First-principles data

ordered In₀.₇₅Al₀.₂₅As (P4̄3m) was studied in r2SCAN meta-GGA, where its r2SCAN electronic dielectric constant equals 10.96.

YIn31Te32S16 (Cm) was studied in HSEsol, where its atomic volume equals 32.5 Å^3/atom.

Mg₃Pt₄Al (P4/mmm) was studied in r2SCAN meta-GGA, where its density equals 12.01 g cm⁻³, its decomposition energy ΔE_d (compound minus competing phases) equals 9 meV per atom, its atomization energy per atom equals 4.90 eV/atom and its N(E_F) equals 0.27 per eV per atom.

Within HSE06 hybrid DFT, Li2Mg3Si2 (R3m) is found to have a computed direct gap E_g^dir of 1.15 eV.

Within r2SCAN meta-GGA, ScTa₃C₄ (Cmmm) is found to have an atomic volume of 11.3 Å^3/atom.

ZnBeSe₂ (I4̄2d) was studied in HSE06 hybrid DFT, where its atomic volume equals 19.9 Å^3/atom.

Within r2SCAN meta-GGA, the (101̄2) surface plane of MnAl₃ (P6̄m2) is found to have a surface formation energy of 1.38 J/m2.

Within RPBE, the (401̄) surface plane of SrCu₂Sn₂ (C2/m) is found to have a DFT-RPBE adsorption energy E_ads of H of 0.23 eV, a DFT-RPBE adsorption energy E_ads of O of -0.47 eV and a RPBE adsorption energy of H relative to that of O of 0.70 eV.